DFT results

With MACE-MPA-0 (machine-learned potential), we obtain for normal spinel manganese gallium oxide a lowest optical phonon at the zone centre (negative if imaginary) of 119.4 cm⁻¹. With SevenNet-0 (machine-learned potential), we obtain for trigonal GaAlBAs3 (space group P3m1) (+1.6% biaxial strain in the (0001) plane) a lowest optical phonon at the zone centre (negative if imaginary) of 61.78 cm⁻¹. Calculations on La2CdS4 (space group Fd-3m) with PBE yield a lowest optical phonon at the zone centre (negative if imaginary) of 24.24 cm⁻¹. With PET-OMat-S (machine-learned potential), we obtain for trigonal CrMnPSb (space group P3m1) a lowest optical phonon at the zone centre (negative if imaginary) of 153.6 cm⁻¹. With PBE, we obtain for tetragonal TaCo2Ag (space group P4/mmm) a lowest optical phonon at the zone centre (negative if imaginary) of 94.51 cm⁻¹. With SevenNet-0 (machine-learned potential), we obtain for orthorhombic Ni3Ag3Sn2 (space group Pmm2) a lowest optical phonon at the zone centre (negative if imaginary) of 42.46 cm⁻¹. Calculations on a two-dimensional crystal of molybdenum(IV) telluride (+2.4% biaxial strain in its plane) with rSCAN yield a lowest optical phonon at the zone centre (negative if imaginary) of 115.5 cm⁻¹. Calculations on rhombohedral ordered Cd0.5Zn0.5Se (space group R3m) with PET-MAD-S 1.6+D3(BJ) (machine-learned potential) yield a lowest optical phonon at the zone centre (negative if imaginary) of 27.60 cm⁻¹.